Simulation summary

According to harmonic transition-state theory on optB88-vdW//rev-vdW-DF2, the surface reaction Al(CH3)2ClI(a) → Al(CH3)2Cl(a) + I(a) on the Al termination of θ-CuAl2(001) in the presence of preadsorbed Cl (8.2 atoms per nm²) (periodic surface cell of 1.46 square nanometres) (remark: the same calculation in rev-vdW-DF2 missed its lab check on clean surfaces' barriers; the surface itself rearranges; the layer rearranges into a higher form than its reference, and a lower one may exist; only an estimate, as no saddle converged) has a log10(kf/s⁻¹) at 200 °C of 9.1, a log10(kf/s⁻¹) at 300 °C of 9.8, a log10(kf/s⁻¹) at 400 °C of 10.4 and a log10 of the reverse rate constant in s⁻¹ at 300 °C, per site at unit coverages of 9.1. According to harmonic transition-state theory on RPBE//rev-vdW-DF2, the bond scission of adsorbed MoO2I that gives MoOI* and O* on molybdenum (321) has a log10(kf/s⁻¹) at 200 °C of 13.0, a log10(kf/s⁻¹) at 300 °C of 13.1, a log10(kf/s⁻¹) at 400 °C of 13.1 and a log10 of the reverse rate constant in s⁻¹ at 300 °C, per site at unit coverages of 4.0.